Simulation summary

We ran OFR2 on the $\mathrm{Sn_{Ni}}$ defect (site 1 of 2) in rhombohedral BaNi$_{4}$O$_{8}$ (R$\bar{3}$m) (1 in 8) (remark: doubtful: it includes the strain energy of another functional's geometry) and found that its substitution energy is -1.65 eV. When the $\mathrm{P_{S}}$ defect (4-fold site) in monoclinic TiVS$_{3}$ (P2$_{1}$/m) (1 in 18) is calculated with DFT (LDA) (remark: doubtful: it includes the strain energy of another functional's geometry), the substitution energy is 1.65 eV. When the $\mathrm{Fe_{Co}}$ defect in tetragonal MgCo$_{2}$P$_{2}$ (I4/mmm) (1 in 10) is calculated with DFT-PBEsol, the substitution energy is -0.05 eV. When the $\mathrm{Se_{Cl}}$ defect in trigonal CsMgTlCl$_{6}$ (P312) (1 in 18) is calculated with r²SCAN+D3(BJ)-ATM, the substitution energy is 2.57 eV. When Ga substituting for In in D019 Ti3In (P63/mmc) (1 in 6) is calculated with AM05 (remark: doubtful: it includes the strain energy of another functional's geometry), the substitution energy is -0.63 eV. We ran PET-MAD-S 1.6 (machine-learned potential) on the $\mathrm{La_{Y}}$ defect in hexagonal Mg$_{3}$Y$_{3}$CuZnAl (P$\bar{6}$) (1 in 9) and found that its substitution energy is 0.05 eV. We ran hybrid DFT (HSE06) on the $\mathrm{Ge_{C}}$ defect in tetragonal Zr$_{4}$CN$_{3}$ (P4/mmm) (1 in 4) and found that its substitution energy is 4.27 eV. We ran PET-OMat-S (machine-learned potential) on the $\mathrm{Fe_{Co}}$ defect (3-fold site) in rhombohedral Co$_{2}$AgAl$_{4}$ (R3m) (1 in 8) and found that its substitution energy is 0.06 eV. When the $\mathrm{P_{Te}}$ defect in triclinic Sn$_{3}$AsTe$_{2}$ (P$\bar{1}$) (1 in 12) is calculated with DFT (r2SCAN) (remark: doubtful: it includes the strain energy of another functional's geometry), the substitution energy is 0.89 eV. When the $\mathrm{F_{O}}$ defect in hexagonal Ca$_{4}$OCl$_{6}$ (P6$_{3}$mc) (1 in 4) is calculated with DFT (LDA) (remark: doubtful: it includes the strain energy of another functional's geometry), the substitution energy is 2.01 eV. We ran r²SCAN+D3(BJ) on the $\mathrm{Se_{N}}$ defect (site 3 of 4) in monoclinic Hf$_{5}$Zr$_{2}$C$_{3}$N$_{4}$ (Cm) (1 in 12) and found that its substitution energy is 3.73 eV. We ran r²SCAN-L on the $\mathrm{Sn_{Si}}$ defect in CrB-type zirconium monosilicide (1 in 12) (remark: doubtful: it includes the strain energy of another functional's geometry) and found that its substitution energy is 1.57 eV. We ran optB86b-vdW on the $\mathrm{Zn_{In}}$ defect in orthorhombic Sc$_{2}$InN$_{3}$ (Pmmm) (1 in 4) (remark: doubtful: it includes the strain energy of another functional's geometry) and found that its substitution energy is 0.80 eV. We ran r²SCAN+SOC on the $\mathrm{Cd_{Ca}}$ defect (18-fold site) in triclinic Ca$_{3}$Pt$_{4}$Zn$_{7}$ (P$\bar{1}$) (1 in 6) (remark: doubtful: it includes the strain energy of another functional's geometry) and found that its substitution energy is 1.79 eV. We ran DFT (r2SCAN) on the $\mathrm{As_{Bi}}$ defect in orthorhombic K$_{4}$ZnBi$_{2}$ (C222$_{1}$) (1 in 8) and found that its substitution energy is -0.27 eV. When the $\mathrm{Ti_{Pt}}$ defect in hexagonal Pt$_{2}$B (P6$_{3}$/mmc) (1 in 16) is calculated with AM05 (remark: doubtful: it includes the strain energy of another functional's geometry), the substitution energy is -1.10 eV. When the $\mathrm{Hg_{Al}}$ defect in hexagonal trititanium aluminide (P6$_{3}$/mmc) (1 in 12) is calculated with DFT-PBEsol, the substitution energy is 0.80 eV. When the $\mathrm{Re_{Ge}}$ defect in tetragonal Hf$_{3}$Ge$_{2}$ (P4/mbm) (1 in 12) is calculated with DFT (r2SCAN), the substitution energy is 2.29 eV. When the $\mathrm{Ge_{Sb}}$ defect (site 1 of 6) in monoclinic In$_{3}$Ga$_{4}$AsSb$_{6}$ (Cm) (1 in 18) is calculated with DFT (LDA) (remark: doubtful: it includes the strain energy of another functional's geometry), the substitution energy is 0.45 eV. When the $\mathrm{Zn_{Ni}}$ defect in cubic Ir$_{7}$Ni (Fm$\bar{3}$m) (1 in 4) is calculated with hybrid DFT (HSE06) (remark: doubtful: it includes the strain energy of another functional's geometry), the substitution energy is -0.44 eV. When Li substituting for Nb in NbS (P3m1) (1 in 18) is calculated with PET-OMat-S (machine-learned potential), the substitution energy is -0.85 eV. When N substituting for O (site 1 of 3) in MgO (Ibam) (1 in 24) is calculated with DFT (r2SCAN), the substitution energy is 5.97 eV. We ran DFT-PBEsol on the $\mathrm{Pd_{Co}}$ defect (next to 6 Co, 1 Mg and 7 Ti) in rhombohedral MgTi$_{3}$Co$_{4}$ (R$\bar{3}$m) (1 in 16) and found that its substitution energy is 0.00 eV. We ran vdW-DF-cx on the $\mathrm{Sr_{Sc}}$ defect in tetragonal Sc$_{2}$IrO$_{6}$ (P4$_{2}$/mnm) (1 in 8) (remark: doubtful: it includes the strain energy of another functional's geometry) and found that its substitution energy is 4.04 eV. When the $\mathrm{Sn_{Ca}}$ defect in orthorhombic CaGe$_{2}$O$_{5}$ (1 in 4) is calculated with DFT (r2SCAN), the substitution energy is 6.02 eV. When Au substituting for Hg in Cd3HgS3Se (Cm) (1 in 4) is calculated with MACE-MPA-0 (machine-learned potential), the substitution energy is 0.83 eV. We ran DFT-PBEsol on substitutional Bi on the Ir site (site 2 of 2) in Ir₃Fe (P4/mmm, no. 123) (1 in 24) and found that its substitution energy is 2.26 eV. We ran r²SCAN+rVV10 on Ge substituting for Al in HfZrInAl (P4mm) (1 in 8) and found that its substitution energy is -0.26 eV. When the $\mathrm{Pb_{Sn}}$ defect in rhombohedral SnGe$_{4}$SSe$_{4}$ (R3m) (1 in 4) is calculated with MACE-MPA-0 (machine-learned potential), the substitution energy is -0.21 eV. We ran DFT-PBEsol on the $\mathrm{Fe_{Al}}$ defect (next to 6 Al, 3 Co, 2 Rh and 3 Ru) in trigonal RuRhCoAl$_{3}$ (P3m1) (1 in 18) and found that its substitution energy is 1.78 eV. When the $\mathrm{Se_{Te}}$ defect (site 1 of 5) in monoclinic Mg$_{2}$Cd$_{2}$ZnTe$_{5}$ (Cm) (1 in 15) is calculated with hybrid DFT (HSE06) (remark: doubtful: it includes the strain energy of another functional's geometry), the substitution energy is -0.58 eV. When the $\mathrm{Ru_{Ge}}$ defect in tetragonal magnesium germanium diarsenide (I$\bar{4}$2d) (1 in 8) is calculated with LAK (remark: doubtful: it includes the strain energy of another functional's geometry), the substitution energy is 0.83 eV.